First-principles data

## SiH<sub>3</sub>(NiPr<sub>2</sub>) adsorbed on the clean, buckled-dimer Si(100)-p(2×2) surface, undissociated, 0.85 molecules/nm²
HSE06-D3//r2SCAN+rVV10 results
remark: the same calculation in r2SCAN+rVV10 missed its lab check; at best metastable, as a reacted form is lower in r2SCAN+rVV10
adsorption energy (negative if bound): -1.30 eV

## Mo(NMe2)4 adsorbed on TiN(111), with a full layer of O in the places of the next N, coverage 1.08 per nm², intact
vdW-DF2 results
remark: not checked against measurements; an idealized termination; a bond of the surface opens
adsorption energy (negative if bound): -2.02 eV

## SiH2(NHtBu)2 adsorbed on hydroxylated hexagonal La2O3(0001), with 10.0 OH per nm², coverage 0.83 per nm², intact
RPBE-D3//r2SCAN+rVV10 results
remark: not checked against measurements; one of several forms of this termination; the surface is metastable, as it has a lower form; a bond of the surface opens
adsorption energy (negative if bound): -1.01 eV

## SiMe3(NMe2) adsorbed on hydroxylated monoclinic HfO2(-111), with 2.3 terminal OH, 2.3 bridging OH and 2.3 H2O per nm², coverage 0.76 per nm², intact
ωB97M-V//r2SCAN+rVV10 results
remark: not checked against measurements
adsorption energy (negative if bound): -0.82 eV